Q: What does GGA-PBEsol give for Bi1 La2 O6 Ti1 (R3)?
A: The ΔH$_f$ is -2.77 eV/atom.

Q: What does PET-MAD-S 1.6 (machine-learned potential) give for Ga2 P1 Sb1 (R3m) (at 8 GPa) (remark: without LO-TO splitting)?
A: The ω$_{max}$(Γ) is 393 1/cm.

Task: estimate the PW91 result for Co4 Fe3 Pt1 (Cmmm) (+2.4% uniaxial strain along [001]).
Answer: density of states within about 0.2 eV of the Fermi energy 0.652 states/eV per atom, spin polarisation near the Fermi level -51.32 % and largest on-site spin moment 2.786 Bohr magnetons

Task: estimate the GGA-PBE result for Co1 Ni4 Si10 (C2/m) (+0.5% biaxial strain in the (001) plane).
Answer: density of states within about 0.4 eV of the Fermi energy 0.233 states/eV per atom, energy difference ΔE with respect to the unstrained lattice 0.409 meV/atom and average in-plane normal stress (+ tensile, − compressive) 1.022 GPa

Q: What does r²SCAN give for Cu3Au-type PtNi$_3$?
A: The lowest q = 0 optical phonon frequency ν$_{opt}$ (minus sign if imaginary) is 152.9 1/cm.

Task: estimate the LDA result for an ultrathin sheet of S1 Se1 Te2 Ti2.
Answer: E$_{vac}$ − E$_F$ 5.25 eV

Task: estimate the GGA-PBE result for Cu2 Mg1 Se4 Si1 (P$\bar{3}$m1).
Answer: ΔH$_f$ -0.22 eV/atom

Task: estimate the GGA-PBEsol result for Zn4SeTe3 (P-4m2).
Answer: elastic stiffness constant C$_{13}$ 42.87 GPa, elastic stiffness constant C$_{33}$ 73.12 GPa, elastic stiffness constant C$_{44}$ 32.98 GPa, polycrystalline Poisson's ratio ν (Hill average) 0.300, longitudinal sound velocity v$_l$ (polycrystalline) 3.909 km/s and polycrystalline shear wave velocity 2.091 km/s

Task: estimate the rev-vdW-DF2 result for Pb2SiC (Pmm2) (-2.4% uniaxial strain along [001]).
Answer: density of states within about 0.2 eV of the Fermi energy 0.351 states/eV per atom, average electron speed at the Fermi level 8.757 10⁵ m/s and applied uniaxial stress (σ > 0 for tension) -0.883 GPa

Q: What does PET-OMat-S (machine-learned potential) give for Al4PAs3 (I-42m)?
A: The K$_0$ is 71 GPa.

Task: estimate the revTPSS result for CdZnTe2 (R3m).
Answer: electron band mass 0.08 mₑ

Q: What does PW91 give for Hf1 O6 Sn1 Sr2 (P4/mmm)?
A: The volume is 14.2 Å³ per atom.